DFT results

When substitutional Si on the Ga site adjacent to a vacancy on the O sublattice in InGaZnO4 (P2/m, monoclinic) (ordered cation arrangement, O site bonded to 1 Ga and 3 In at 2.15 Å on average, net magnetization 0 μB (q = +3), 1 μB (q = +2)) is calculated with r²SCAN (remark: one charge is never the lowest (negative U); the pair isn't bound at some charges), the mass-weighted displacement ΔQ between the charge states (+3/+2) is 3.15 amu^½ Å and the largest displacement of an atom between the charge states (+3/+2) is 0.16 Å.
We ran r2SCAN+rVV10 on Y:Hf0.5Zr0.5O2 in the antipolar Pbca phase, 6.25 cation% Y, with compensating V_O on 1.56% of O sites (polar-phase (111) in-plane lattice, ε_∥ = +1%, this phase in its lowest-energy epitaxial orientation, single quasirandom Hf15Zr15Y2O63 supercell) and found that its mean Bader charge of Y is 2.24 e, its mean Bader charge of Hf is 2.73 e, its mean Bader charge of Zr is 2.69 e and its mean Bader charge of O is -1.36 e.
When HfO2 (Pca2₁) ((111)-oriented film under 0% epitaxial (biaxial) strain, coherent switching in which polar and spacer layers interchange) is calculated with HSE06 on r2SCAN+rVV10 geometries (remark: not checked against measurements; may be too low, as this method's own top may lie elsewhere; another path to the same state is lower), the switching barrier is 57.2 meV per formula unit.
We ran r2SCAN+rVV10 on tricarbonyl(trimethylenemethane)ruthenium adsorbed on a full inhibitor layer of (dimethylamino)trimethylsilane (bound by SiMe3(NMe2) → SiC5H14N* + ½ H2; 2.0 per nm²), less one molecule per cell, on bare Co(0001) (1.47 nm² cell) and found that its shortest distance from the molecule's Ru to the surface's Co is 2.47 Å, its shortest distance from the molecule's C to the surface's Co is 1.85 Å, its height of the precursor's Ru above the undisturbed layer's top heavy atom is -3.1 Å and its net Bader charge of the adsorbed molecule is -1.46 e.
When a vacancy on the Zn sublattice in ZnO (charge -1, spin 1/2, about Cs symmetry, nucleus: Zn with 4 O at 1.89 to 2.02 Å, 5.18 Å from the atom with the most spin, mean of 2 alike) is calculated with DD-PBE0 on HSE06 geometries, the quadrupole coupling eQVzz/h of ⁶⁷Zn is -17.2 MHz and the net spin on the atom (in its Voronoi cell) is 0.001 electrons.
When NH3-mediated Al–N bond hydrolysis in Al(OH)2(H2O)–NHAl(OH)2(H2O) (AlN cluster model) in water (hydrolytic pathway, 1 M etchant, 3 added explicit waters) is calculated with ωB97M-V/SMD//B3LYP-D4 (remark: this method missed its lab check; includes the metal's uptake of water; the metal may hold too few waters; forms with a further bridge, which can be much lower, were left out), the Gibbs energy of the reactant complex relative to the separated reactants (25 °C) is -24.5 kJ/mol, the Gibbs energy of the transition state relative to the separated reactants (Al-N breaks and H transfer, 25 °C) is 28.3 kJ/mol and the Gibbs energy of the product complex relative to the separated reactants (25 °C) is -60.7 kJ/mol.
We ran optB88-vdW//rev-vdW-DF2 on BBr3 adsorbed on Mo(111) (remark: the same calculation in rev-vdW-DF2 missed its lab check; some starts fell apart, so it may be short-lived) and found that its adsorption energy (negative if bound) is -3.09 eV and its formation energy (against HBr(g), BH3(g) and H2(g)) is -5.19 eV.
We ran r2SCAN with a full core hole on an O atom (neighbours Ga at 1.81 Å (which has 4 O), In at 2.04 Å (5 O), In at 2.17 Å (6 O)) in amorphous In-Ga-Zn oxide (In:Ga:Zn = 1:1:2) (defect-free, quenched sample 4, rearranged to a lower form, 1 eV broadening, energy scale calibrated to ZnO's measured peak) (remark: such values missed their lab check; a learned potential made the glass) and found that its onset of the O K-edge absorption (where the cross-section reaches 0.25 Mb) is 532.09 eV, its centroid of the O K-edge absorption (over 528 to 548 eV) is 538.45 eV, its peak energy of the O K-edge absorption (1st of 3 peaks) is 535.0 eV, its peak energy of the O K-edge absorption (2nd of 3 peaks) is 538.1 eV and its peak energy of the O K-edge absorption (3rd of 3 peaks) is 539.9 eV.
When SH adsorbed on bare Cu(111) (coverage 1.14 per nm², intact) is calculated with rev-vdW-DF2 (remark: the same calculation in r2SCAN+rVV10 missed its lab check), the adsorption energy (negative if bound) is -2.74 eV.
When SiH4(a) → SiH3(a) + H(a) on Si-terminated t-MoSi2(112) predosed to a coverage of 7.3 O atoms/nm² (supercell area of 1.24 nm²) is calculated with optB88-vdW//rev-vdW-DF2 (remark: not checked against measurements; the surface itself rearranges; the layer rearranges into a lower form than its reference; the layer has a lower arrangement that the search missed; may include a further rebuilding of the surface), the reaction energy (each species adsorbed separately) is -1.14 eV.
We ran rev-vdW-DF2 on Br atom transfer from adsorbed TaBr3 to the Si-terminated TaSi2(10-12) surface, leaving TaBr2* (remark: this method puts whole depositions too far uphill; the surface itself rearranges) and found that its reaction energy (each species adsorbed separately) is -0.08 eV.
We ran transition-state theory on optB88-vdW//r2SCAN+rVV10 on the reaction [C5H7O2]* + Mo(PhEt)2 → [C5H7O2]Mo(PhEt)* + PhEt (Mo(PhEt)2 = bis(ethylbenzene)molybdenum) at a full inhibitor layer of acetylacetone (enol) (bound by Hacac + NH2* → C5H7O2* + NH3; 3.4 per nm²) on amorphous Si3N4 with 4.3×10¹⁴ cm⁻² NH2 and 4.3×10¹⁴ cm⁻² NH (at a gas pressure of 10 Pa, in a 1.16 nm² simulation cell) (remark: not checked against measurements; from a constrained structure, not a true saddle; its edge-sharing tetrahedra may be unusually reactive; its electronic state is in doubt; one patch of a glass that a learned potential made; the products lie above the transition state; the slab has a lower form; with estimated vibrations) and found that its log10 of the net rate per site in s⁻¹, ignoring competing reactions (150 °C) is -12.3, its log10 of the net rate per site in s⁻¹, ignoring competing reactions (250 °C) is -10.5 and its log10 of the net rate per site in s⁻¹, ignoring competing reactions (350 °C) is -9.3.
When a neutral Al atom interacting with a neutral Ru atom in vacuum (lowest state found, referenced to the free atoms) is calculated with scalar-relativistic Hartree-Fock (remark: not checked against measurements), the interaction energy (0.5 Å apart) is 1097.2 eV, the interaction energy (0.6 Å apart) is 622.8 eV, the interaction energy (0.7 Å apart) is 380.4 eV, the interaction energy (0.8 Å apart) is 241.4 eV, the interaction energy (0.9 Å apart) is 155.0 eV and the interaction energy (1 Å apart) is 99.14 eV.
We ran ωB97X-D3(BJ) on gaseous SbO(OH)⁺ (doublet, cation of: hydroxooxoantimony) and found that its harmonic wavenumber (mode 1 of 6 in ascending order) is 196 cm-1, its harmonic wavenumber (mode 2 of 6 in ascending order) is 468 cm-1, its harmonic wavenumber (mode 3 of 6 in ascending order) is 679 cm-1, its harmonic wavenumber (mode 4 of 6 in ascending order) is 732 cm-1, its harmonic wavenumber (mode 5 of 6 in ascending order) is 811 cm-1 and its harmonic wavenumber (mode 6 of 6 in ascending order) is 3781 cm-1.
When adsorbed SiHCl on Co/Si-terminated CoSi2(110) is calculated with r2SCAN+rVV10//rev-vdW-DF2 (remark: the same calculation in rev-vdW-DF2 missed its lab check), the formation energy (against SiH4(g), HCl(g) and H2(g)) is -1.70 eV.
When the etch step (*Ge)2GeCl2 + Cl(g) → (*Ge)GeCl3 + *Ge• (Cl• breaking the Ge-Ge back bond; once the site has reacted with 1 Cl2) on Ge(100)-(2×1):Cl with one Cl on each dimer atom (1.28 nm² supercell) is calculated with HSE06-D3(BJ)//r2SCAN+rVV10 with a ωB97M-V cluster correction (remark: not checked against measurements; includes the strain of a crowded layer; the path was followed in a higher electronic state; without the halogen atom's spin-orbit coupling), the reaction energy (from the separated reactants to the product) is -2.26 eV.
When the gas-phase reaction Be(NMe2)2 → BeH(NMe2) + MeN=CH2 is calculated with transition-state theory on CCSD(T)//PBE0-D3(BJ) (remark: not checked against measurements; the saddle lies below the separated products), the log10 of the high-pressure rate constant in s⁻¹ (200 °C) is -5.4, the log10 of the high-pressure rate constant in s⁻¹ (300 °C) is -2.0 and the log10 of the high-pressure rate constant in s⁻¹ (400 °C) is 0.4.
We ran RPBE//rev-vdW-DF2 on the reaction AlH3I* → AlH2I* + H* on Al-terminated Al3Ta(110) (remark: this method puts whole depositions too far uphill) and found that its reaction energy (each species adsorbed separately) is 0.09 eV.
When the band of the torsion of OH bonded to Si (2 modes per cell) at the reacting site after the step O-SiH2I* + H2O → O-SiH2(OH)* + HI (earlier: SiH2I2 binds at O-H and loses I as HI) on hydroxylated α-cristobalite SiO2(101) (single silanols, 4.9 OH/nm²) (1.6 nm² surface cell) is calculated with r2SCAN+rVV10 (remark: the product may have lower forms; less sure, as it couples to atoms that were held), the share of the named motion in the band is 75 %.
We ran HSE on YNi4Si (Cmmm, orthorhombic) (with b the longer of the a and b axes) (remark: not checked against measurements; this method has a lower state, which isn't used) and found that its ballistic conductance per area (across the (001) plane) is 0.634 ×10¹⁵ S/m², its ballistic conductance per area (across the (100) plane) is 0.524 ×10¹⁵ S/m², its ballistic conductance per area (across the (010) plane) is 0.696 ×10¹⁵ S/m², its ballistic conductance per area (across the (110) plane) is 0.556 ×10¹⁵ S/m², its ballistic conductance per area (across the (101) plane) is 0.602 ×10¹⁵ S/m² and its ballistic conductance per area (across the (011) plane) is 0.684 ×10¹⁵ S/m².
We ran transition-state theory on r2SCAN+rVV10 on MoCl5 adsorbed on a full inhibitor layer of 1,2,4-triazole (bound by triazole + OH* → C2H2N3* + H2O; 2.7 per nm²) on a-Al2O3 (7.2 OH/nm²) (surface cell area 1.11 nm²) (remark: not checked against measurements; one patch of a glass that a learned potential made; the slab has a lower form; with estimated vibrations) and found that its Arrhenius activation energy of molecular desorption (400 °C) is 1.70 eV, its log10 of the prefactor of molecular desorption in s⁻¹ (400 °C) is 17.8, its log10 of the rate constant of molecular desorption in s⁻¹ (250 °C) is 1.4, its log10 of the rate constant of molecular desorption in s⁻¹ (400 °C) is 5.1 and its log10 of the rate constant of molecular desorption in s⁻¹ (550 °C) is 7.4.
When an O atom (neighbours Zn at 1.98 Å (which has 4 O), In at 2.10 Å (5 O), Zn at 2.12 Å (5 O), In at 2.26 Å (6 O); 3.82 Å from the defect) at interstitial H (charge -1; as H on metal; nearest metals In at 1.8 Å, In at 2.0 Å, In at 2.4 Å, In at 3.2 Å and In at 3.6 Å) in amorphous In-Ga-Zn oxide (In:Ga:Zn = 4:1:1) is calculated with LAK on r2SCAN geometries (remark: such values missed their lab check; a learned potential made the glass; the structure isn't a minimum in HSE06; usually not the lowest form at this charge; includes a lasting rearrangement of the glass), the quadrupole coupling C_Q of ¹⁷O is 2.10 MHz and the field-gradient asymmetry η is 0.64.
We ran r2SCAN+rVV10 on one potassium atom on an unsupported 1H-MoTe2 monolayer with a pair of tellurium vacancies stacked directly above one another in the two faces (remark: this method missed its lab check; the highest hop lies on one face, not in the crossing) and found that its energy relative to the free atom (at the transition state for passing through) is 0.23 eV, its energy relative to bulk K (at the transition state for passing through) is 1.15 eV and its energy relative to an adatom on the pristine sheet (at the transition state for passing through) is 1.74 eV.
When *AlH3I → *AlH2I + *H on the Al/Sc-terminated Al3Sc(111) facet is calculated with rev-vdW-DF2 (remark: this method missed its lab check; a pose with a barely broken bond is lower; the saddle has no imaginary mode on a rigid slab), the activation barrier from the adsorbed reactant is 0.01 eV.